Calculated properties

formula, case, theory, remark, a_armchair [Å], zigzag lattice constant [Å], vertical centre-to-centre distance between the highest and lowest atoms [Å], cation off-centering along the armchair direction [Å], V(top vacuum) − V(bottom vacuum) [V]
"1L SiGeSeTe (SnS-type, top Si/Se, bottom Ge/Te)", geometry optimization started from a polar phase, LDA, not checked against measurements; another form is lower than the polar one, 4.174, 3.966, 2.77, 0.308, -0.322